DFT results

At the scalar-relativistic r²SCAN level, a single gas-phase pair of neutral Li and K atoms (lowest-energy state found, zero impact parameter, as a function of c.m. collision energy) (remark: not checked against measurements) shows a distance of closest approach (at 1 eV) of 2.083 Å, a distance of closest approach (at 3 eV) of 1.660 Å, a distance of closest approach (at 10 eV) of 1.266 Å, a distance of closest approach (at 30 eV) of 0.967 Å, a distance of closest approach (at 100 eV) of 0.639 Å and a distance of closest approach (at 300 eV) of 0.4176 Å.

According to scalar-relativistic Hartree-Fock, a single gas-phase pair of neutral Ar and Ag atoms (lowest-energy state found, zero impact parameter, as a function of c.m. collision energy) (remark: not checked against measurements) has a distance of closest approach (at 1 eV) of 2.366 Å, a distance of closest approach (at 3 eV) of 2.001 Å, a distance of closest approach (at 10 eV) of 1.658 Å, a distance of closest approach (at 30 eV) of 1.365 Å, a distance of closest approach (at 100 eV) of 1.054 Å and a distance of closest approach (at 300 eV) of 0.812 Å.

At the scalar-relativistic MP2 level, a single gas-phase pair of neutral Mn and In atoms (lowest-energy state found, zero impact parameter, as a function of c.m. collision energy) (remark: not checked against measurements) shows a distance of closest approach (at 1 eV) of 2.269 Å, a distance of closest approach (at 3 eV) of 2.015 Å, a distance of closest approach (at 10 eV) of 1.691 Å, a distance of closest approach (at 100 eV) of 1.099 Å, a distance of closest approach (at 300 eV) of 0.839 Å and a distance of closest approach (at 1000 eV) of 0.610 Å.

At the scalar-relativistic PBE0 level, a single gas-phase pair of neutral Cl and Ti atoms (lowest-energy state found, zero impact parameter, as a function of c.m. collision energy) (remark: not checked against measurements) shows a distance of closest approach (at 1000 eV) of 0.4657 Å and a distance of closest approach (at 3000 eV) of 0.3045 Å.

At the scalar-relativistic r²SCAN level, a single gas-phase pair of neutral B and Sc atoms (lowest-energy state found, zero impact parameter, as a function of c.m. collision energy) (remark: not checked against measurements) shows a distance of closest approach (at 1 eV) of 1.460 Å, a distance of closest approach (at 3 eV) of 1.339 Å, a distance of closest approach (at 10 eV) of 1.127 Å, a distance of closest approach (at 30 eV) of 0.924 Å, a distance of closest approach (at 100 eV) of 0.706 Å and a distance of closest approach (at 300 eV) of 0.4939 Å.

At the scalar-relativistic CCSD(T) level, an isolated pair of neutral Ni and Cd atoms (lowest electronic state found, head-on collision, by centre-of-mass energy) (remark: not checked against measurements) shows a distance of closest approach (at 1 eV) of 2.034 Å, a distance of closest approach (at 3 eV) of 1.862 Å, a distance of closest approach (at 100 eV) of 1.091 Å and a distance of closest approach (at 300 eV) of 0.844 Å.

At the scalar-relativistic Hartree-Fock level, an isolated pair of neutral Na and Mg atoms (lowest electronic state found, head-on collision, by centre-of-mass energy) (remark: not checked against measurements) shows a distance of closest approach (at 1000 eV) of 0.3369 Å and a distance of closest approach (at 3000 eV) of 0.204 Å.

At the scalar-relativistic LDA level, a single gas-phase pair of neutral Al and Ba atoms (lowest-energy state found, zero impact parameter, as a function of c.m. collision energy) (remark: not checked against measurements) shows a distance of closest approach (at 1 eV) of 2.230 Å, a distance of closest approach (at 3 eV) of 2.028 Å, a distance of closest approach (at 10 eV) of 1.732 Å, a distance of closest approach (at 30 eV) of 1.437 Å, a distance of closest approach (at 100 eV) of 1.092 Å and a distance of closest approach (at 300 eV) of 0.798 Å.

At the scalar-relativistic r²SCAN level, a single gas-phase pair of neutral Sb and Os atoms (lowest-energy state found, zero impact parameter, as a function of c.m. collision energy) (remark: not checked against measurements; lacks spin-orbit coupling, which matters here) shows a distance of closest approach (at 1 eV) of 1.929 Å, a distance of closest approach (at 3 eV) of 1.864 Å, a distance of closest approach (at 10 eV) of 1.721 Å, a distance of closest approach (at 30 eV) of 1.525 Å, a distance of closest approach (at 100 eV) of 1.255 Å and a distance of closest approach (at 300 eV) of 1.003 Å.

According to scalar-relativistic Hartree-Fock, an isolated pair of neutral C and Ta atoms (lowest electronic state found, head-on collision, by centre-of-mass energy) (remark: not checked against measurements; lacks spin-orbit coupling, which matters here) has a distance of closest approach (at 1 eV) of 1.433 Å, a distance of closest approach (at 3 eV) of 1.376 Å, a distance of closest approach (at 10 eV) of 1.236 Å, a distance of closest approach (at 30 eV) of 1.061 Å and a distance of closest approach (at 100 eV) of 0.840 Å.

According to scalar-relativistic r²SCAN, an isolated pair of neutral Hf and W atoms (lowest electronic state found, head-on collision, by centre-of-mass energy) (remark: not checked against measurements) has a distance of closest approach (at 300 eV) of 0.969 Å, a distance of closest approach (at 1000 eV) of 0.751 Å and a distance of closest approach (at 3000 eV) of 0.573 Å.

According to scalar-relativistic Hartree-Fock, a single gas-phase pair of neutral Cu and Ga atoms (lowest-energy state found, zero impact parameter, as a function of c.m. collision energy) (remark: not checked against measurements) has a distance of closest approach (at 1 eV) of 1.987 Å, a distance of closest approach (at 3 eV) of 1.762 Å, a distance of closest approach (at 10 eV) of 1.491 Å, a distance of closest approach (at 30 eV) of 1.247 Å, a distance of closest approach (at 100 eV) of 0.998 Å and a distance of closest approach (at 300 eV) of 0.778 Å.